First-principles data

Compound	Symmetry	Case	Method	Result
Hf₂Te₃	R3̄, No. 148	interstitial F (Fᵢ)	DFT-r2SCAN	binding energy for single-F insertion 2.97 eV; excess volume of the cell with one added F atom over the pristine cell 18.5 Å3; change in total magnetic moment of the cell on adding one F atom 0.00 Bohr magnetons
Sc₃Si₅	P6̄2m, No. 189	(112̄0) face	DFT-r2SCAN	surface energy per unit area 1.21 J m⁻²
CaMg₃O₄	Cmmm, No. 65	-	DFT-r2SCAN	E_f -2.94 eV/atom
Ag₂Zn(CO₃)₂	R3̄, No. 148	neutral O vacancy (VO)	DFT-HSE06	change in net magnetic moment per vacancy 0.00 Bohr magnetons
GdCdIn₂	Cmcm, No. 63	(110) face	RPBE	hydrogen adsorption energy calculated with the RPBE functional 0.24 eV
AlSn₁₆(BF₄)₇F₂₈	Cm, No. 8	(100) face	r²SCAN+rVV10	surface energy per unit area 0.19 J m⁻²
thallium gallium telluride	I4/mcm, No. 140	(301) face	DFT-r2SCAN	surface energy per unit area 0.23 J m⁻²
As₃Se₄	C2/m, No. 12	-	r²SCAN+rVV10	magnetic moment per atom 0.00 μB per atom
AgCuHgSnSe₄	I4̄, No. 82	-	r²SCANh	theoretical minimum direct band gap 0.33 eV; mass density 6.38 g/cc; E_compound − E_competing phases -3 meV per atom
α-lead(II) oxide	P4/nmm, No. 129	-	r²SCAN+rVV10	magnetic moment per atom 0.00 μB per atom
TiMoTc	Cmcm	(130) surface	r²SCAN+rVV10	WF 3.92 eV
Ta₃SI₃Br₄	P3m1, No. 156	-	rev-vdW-DF2	volume 27.6 Å3/atom